Calculated properties

r2SCAN gives NbCo6Ti5 (space group Cmmm) (at 2 GPa) a longest Co–neighbour distance in the first coordination sphere of 3.084 angstrom and a relative volume change of -1.177 %.
PBEsol gives Co5Ge3 (space group Cmmm) ((010) plane strained biaxially by +1.2%) a longest Co–neighbour distance in the first coordination sphere of 2.786 angstrom and a perpendicular strain ε_⊥ along the (010) normal of -1.162 %.
PBEsol gives Pd2Co (space group Immm) a longest Co–neighbour distance in the first coordination sphere of 2.734 angstrom.
r2SCAN gives HfCoGa2 (space group Cmcm) (+2% biaxial strain in the (100) plane) a longest Co–neighbour distance in the first coordination sphere of 2.849 angstrom and a perpendicular strain ε_⊥ along the (100) normal of -1.863 %.
r2SCAN predicts that ZnCoSc (space group Imma) ((100) plane strained biaxially by +1%) has a longest Co–neighbour distance in the first coordination sphere of 2.952 angstrom and a perpendicular strain ε_⊥ along the (100) normal of -0.981 %.
PBEsol gives Ni7Co2Mn3 (space group Pmmm) (-0.75% axial strain in the [100] direction) a longest Co–neighbour distance in the first coordination sphere of 2.487 angstrom and an average Poisson strain of 0.273 %.
r2SCAN predicts that MoCoNi2Si5 (space group Imm2) has a longest Co–neighbour distance in the first coordination sphere of 2.390 angstrom.
PBEsol gives CuNiCo2 (space group P2_1/m) (-1.5% axial strain in the [100] direction) a longest Co–neighbour distance in the first coordination sphere of 2.498 angstrom and an average Poisson strain of 0.485 %.
PBEsol gives NiCo10Fe (space group Pmm2) (under 20 GPa) a longest Co–neighbour distance in the first coordination sphere of 2.407 angstrom and a relative volume change of -7.067 %.
r2SCAN gives CoHfGe (space group Pnma) ((001) plane strained biaxially by +2.4%) a longest Co–neighbour distance in the first coordination sphere of 2.455 angstrom and a perpendicular strain ε_⊥ along the (001) normal of -2.097 %.
r2SCAN gives CoZrSi (space group Pnma) ((100) plane strained biaxially by -3%) a longest Co–neighbour distance in the first coordination sphere of 2.429 angstrom and a perpendicular strain ε_⊥ along the (100) normal of 2.274 %.
r2SCAN predicts that PtCo3Fe3Mn (space group Pmm2) has a longest Co–neighbour distance in the first coordination sphere of 3.046 angstrom.
PBEsol predicts that Fe5Pt6Co (space group Cmmm) has a longest Co–neighbour distance in the first coordination sphere of 2.651 angstrom.
PBEsol predicts that PtCo3Fe (space group P2_1/m) ((001) plane strained biaxially by +1.5%) has a longest Co–neighbour distance in the first coordination sphere of 2.787 angstrom and a perpendicular strain ε_⊥ along the (001) normal of -1.603 %.
PBEsol gives PdCo (space group Pmma) ((001) plane strained biaxially by +1.5%) a longest Co–neighbour distance in the first coordination sphere of 2.676 angstrom and a perpendicular strain ε_⊥ along the (001) normal of -1.323 %.
r2SCAN predicts that Al4Cu3CoTa4 (space group Amm2) (under 15 GPa) has a longest Co–neighbour distance in the first coordination sphere of 2.834 angstrom and a relative volume change of -6.652 %.
r2SCAN predicts that Co2Se3 (space group P21/m) (+1% uniaxial strain along [001]) has a longest Co–neighbour distance in the first coordination sphere of 2.809 angstrom.
PBEsol predicts that Co4Ir3 (space group Immm) has a longest Co–neighbour distance in the first coordination sphere of 2.606 angstrom.
r2SCAN predicts that CoNiAgSb4 (space group C2/m) (-0.5% biaxial strain in the (010) plane) has a longest Co–neighbour distance in the first coordination sphere of 2.826 angstrom.
r2SCAN gives ZrIrCo (space group Imma) (-1% biaxial strain in the (010) plane) a longest Co–neighbour distance in the first coordination sphere of 2.502 angstrom and a perpendicular strain ε_⊥ along the (010) normal of 0.736 %.
r2SCAN predicts that Co3NiSi8 (space group Cmmm) has a longest Co–neighbour distance in the first coordination sphere of 2.308 angstrom.
r2SCAN predicts that In12NiCo3 (space group Amm2) (under 6 GPa) has a longest Co–neighbour distance in the first coordination sphere of 2.834 angstrom and a relative volume change of -6.359 %.
PBEsol gives Ni6CoMn (space group Pmm2) (-0.75% axial strain in the [001] direction) a longest Co–neighbour distance in the first coordination sphere of 2.475 angstrom and an average Poisson strain of 0.223 %.
r²SCAN+D3(BJ) predicts that CoTaTe2 (space group P2_1/c) (under 6 GPa) has a longest Co–neighbour distance in the first coordination sphere of 2.830 angstrom and a relative volume change of -9.927 %.
PBEsol gives MnCoGe (space group Pnma) a longest Co–neighbour distance in the first coordination sphere of 2.334 angstrom.
r2SCAN predicts that HfTiCo2B6 (space group C2/m) (at 10 GPa) has a longest Co–neighbour distance in the first coordination sphere of 2.245 angstrom and a relative volume change of -3.400 %.
PBEsol gives Ni8Pt2Co (space group C2/m) ((010) plane strained biaxially by +1%) a longest Co–neighbour distance in the first coordination sphere of 2.501 angstrom and a perpendicular strain ε_⊥ along the (010) normal of -1.246 %.
r2SCAN predicts that CoMn2Si3 (space group Cmmm) has a longest Co–neighbour distance in the first coordination sphere of 2.467 angstrom.
PBEsol predicts that MnCo5Tl6 (space group Cmmm) (+1% biaxial strain in the (001) plane) has a longest Co–neighbour distance in the first coordination sphere of 3.193 angstrom and a perpendicular strain ε_⊥ along the (001) normal of -1.249 %.
r2SCAN gives AgCo4WNb2 (space group Pmmm) (-1.5% axial strain in the [100] direction) a longest Co–neighbour distance in the first coordination sphere of 2.784 angstrom and an average Poisson strain of 0.604 %.
PBEsol gives Co3Fe (space group Pmmn) a longest Co–neighbour distance in the first coordination sphere of 2.484 angstrom.
r2SCAN predicts that NiCo2Zr2 (space group Immm) ((001) plane strained biaxially by -1.6%) has a longest Co–neighbour distance in the first coordination sphere of 2.746 angstrom and a perpendicular strain ε_⊥ along the (001) normal of 1.902 %.